First-principles data

| Crystal | Case | Theory | Remark | Result |
|---|---|---|---|---|
| non-crystalline In-Zn oxide of metal composition In:Zn = 5:1 | O atom (bonded to 2 In and 2 Zn; 3.85 Å from the defect) at interstitial H (charge -1; as H on metal; nearest metals In at 1.9 Å, In at 2.0 Å, In at 2.2 Å, In at 3.2 Å and Zn at 3.3 Å) | r2SCAN | such values missed their lab check; a learned potential made the glass; usually not the lowest form at this charge; the sign means little, as η is near 1 | nuclear quadrupole coupling constant C_Q of ¹⁷O -2.46 MHz; asymmetry ηQ of the quadrupole coupling tensor 0.95 |
| amorphous InGaZnO_x (In/Ga/Zn molar ratio 2/3/1) | O atom (bonded to 1 In, 2 Ga and 1 Zn at 1.86 to 2.49 Å), defect-free, quenched sample 1 | HSE06 on r2SCAN geometries | such values missed their lab check; a learned potential made the glass | nuclear quadrupole coupling constant C_Q of ¹⁷O 3.30 MHz |
| non-crystalline In-Ga oxide of metal composition In:Ga = 1:1 | O atom (bonded to 1 In and 2 Ga at 1.82 to 2.11 Å), defect-free, quenched sample 1 | HSE06 on r2SCAN geometries | such values missed their lab check; a learned potential made the glass | nuclear quadrupole coupling constant C_Q of ¹⁷O 6.51 MHz |
| low-density non-crystalline InGaZnO4 (mass density 5.24 g/cm³) | O atom (bonded to 1 In, 1 Ga and 1 Zn; 3.73 Å from the defect) at an O vacancy (charge +2; the missing O was bonded to 2 Ga and 1 Zn; nearest metals Ga at 2.2 Å, Zn at 2.3 Å, Ga at 2.6 Å, Zn at 3.0 Å and Ga at 3.3 Å) | LAK on r2SCAN geometries | such values missed their lab check; a learned potential made the glass; the structure isn't a minimum in HSE06; includes a lasting rearrangement of the glass | nuclear quadrupole coupling constant C_Q of ¹⁷O 4.99 MHz |
| non-crystalline In-Zn oxide of metal composition In:Zn = 1:1 | O atom (bonded to 2 In and 2 Zn; 2.65 Å from the defect) at interstitial H (charge -1; as H on metal; nearest metals Zn at 1.6 Å, Zn at 1.8 Å, In at 2.6 Å, In at 2.8 Å and Zn at 3.2 Å) | LAK on r2SCAN geometries | such values missed their lab check; a learned potential made the glass; usually not the lowest form at this charge; includes a lasting rearrangement of the glass | nuclear quadrupole coupling constant C_Q of ¹⁷O 0.84 MHz |
| amorphous InGaZnO_x (In/Ga/Zn molar ratio 1/1/2) | O atom (bonded to 1 In, 1 Ga and 1 Zn at 1.82 to 2.29 Å), defect-free, quenched sample 4 | LAK on r2SCAN geometries | such values missed their lab check; a learned potential made the glass | nuclear quadrupole coupling constant C_Q of ¹⁷O 5.04 MHz |
| amorphous InGaZnO_x (In/Ga/Zn molar ratio 10/1/1) | O atom (bonded to 4 In at 2.14 to 2.23 Å), defect-free, quenched sample 1 | r2SCAN with semicore states | such values missed their lab check; a learned potential made the glass | nuclear quadrupole coupling constant C_Q of ¹⁷O 2.16 MHz |
| amorphous Ga-Zn oxide (Ga:Zn = 5:1) | O atom (bonded to 3 Ga; 3.15 Å from the defect) at an O vacancy (charge 0; the missing O was bonded to 3 Ga; nearest metals Ga at 1.4 Å, Ga at 1.5 Å, Ga at 2.1 Å, Ga at 3.2 Å and Ga at 3.3 Å) | r2SCAN | such values missed their lab check; a learned potential made the glass | nuclear quadrupole coupling constant C_Q of ¹⁷O 4.68 MHz; asymmetry ηQ of the quadrupole coupling tensor 0.79 |
| amorphous In-Ga oxide (In:Ga = 2:1) | O atom (bonded to 3 In and 1 Ga; 3.86 Å from the defect) at an O vacancy (charge 0; the missing O was bonded to 2 In and 1 Ga; nearest metals In at 1.5 Å, In at 1.8 Å, Ga at 1.9 Å, Ga at 3.5 Å and In at 3.6 Å) | r2SCAN | such values missed their lab check; a learned potential made the glass | nuclear quadrupole coupling constant C_Q of ¹⁷O 3.02 MHz; asymmetry ηQ of the quadrupole coupling tensor 0.65 |
| non-crystalline In-Ga oxide of metal composition In:Ga = 1:5 | O atom (bonded to 1 In and 2 Ga; 3.50 Å from the defect) at interstitial H (charge -1; as H on metal; nearest metals Ga at 1.6 Å, Ga at 2.0 Å, Ga at 2.4 Å, In at 3.1 Å and Ga at 3.2 Å) | HSE06 on r2SCAN geometries | such values missed their lab check; a learned potential made the glass; usually not the lowest form at this charge | nuclear quadrupole coupling constant C_Q of ¹⁷O 6.20 MHz |
| amorphous InGaZnO_x (In/Ga/Zn molar ratio 2/2/1) | O atom (bonded to 1 In and 2 Ga; 3.39 Å from the defect) at interstitial H (charge -1; as a hydroxyl; nearest metals Zn at 2.5 Å, Ga at 2.5 Å, In at 2.8 Å, Zn at 2.8 Å and In at 3.0 Å) | LAK on r2SCAN geometries | such values missed their lab check; a learned potential made the glass; metals trap two of the electrons, and in HSE06 such forms are almost never as stable as charge +1 | nuclear quadrupole coupling constant C_Q of ¹⁷O 6.03 MHz |
| amorphous InGaZnO_x (In/Ga/Zn molar ratio 2/1/3) | O atom (bonded to 2 In and 2 Zn; 3.92 Å from the defect) at an O vacancy (charge +2; the missing O was bonded to 1 In and 2 Zn; nearest metals Zn at 2.2 Å, Zn at 2.3 Å, In at 2.4 Å, Zn at 3.1 Å and In at 3.1 Å) | r2SCAN | such values missed their lab check; a learned potential made the glass; the sign means little, as η is near 1 | nuclear quadrupole coupling constant C_Q of ¹⁷O -2.53 MHz; asymmetry ηQ of the quadrupole coupling tensor 0.92 |
| non-crystalline In-Zn oxide of metal composition In:Zn = 2:1 | O atom (bonded to 3 In and 1 Zn; 3.14 Å from the defect) at interstitial H (charge +1; as a hydroxyl; nearest metals In at 2.4 Å, In at 2.7 Å, In at 2.8 Å, In at 2.9 Å and In at 3.3 Å) | r2SCAN | such values missed their lab check; a learned potential made the glass | nuclear quadrupole coupling constant C_Q of ¹⁷O -3.43 MHz; asymmetry ηQ of the quadrupole coupling tensor 0.88 |
| amorphous In-Ga-Zn oxide (In:Ga:Zn = 3:2:1) | O atom (bonded to 2 In and 1 Zn; 2.58 Å from the defect) at interstitial H (charge +1; as a hydroxyl; nearest metals In at 2.6 Å, Ga at 2.6 Å, In at 2.8 Å, In at 3.1 Å and In at 3.1 Å) | LAK on r2SCAN geometries | such values missed their lab check; a learned potential made the glass; includes a lasting rearrangement of the glass | nuclear quadrupole coupling constant C_Q of ¹⁷O 5.20 MHz |
| amorphous InGaZnO_x (In/Ga/Zn molar ratio 2/1/2) | O atom (bonded to 3 In and 1 Ga at 2.08 to 2.25 Å), defect-free, quenched sample 3 | HSE06 on r2SCAN geometries | such values missed their lab check; a learned potential made the glass | nuclear quadrupole coupling constant C_Q of ¹⁷O 2.08 MHz |
| amorphous In-Ga-Zn oxide (In:Ga:Zn = 1:3:2) | O atom (bonded to 2 Ga and 1 Zn; 3.54 Å from the defect) at an O vacancy (charge 0; the missing O was bonded to 2 Ga and 1 Zn; nearest metals Ga at 1.5 Å, Ga at 1.8 Å, Zn at 2.7 Å, Ga at 3.4 Å and Zn at 3.5 Å) | HSE06 on r2SCAN geometries | such values missed their lab check; a learned potential made the glass | nuclear quadrupole coupling constant C_Q of ¹⁷O 4.64 MHz |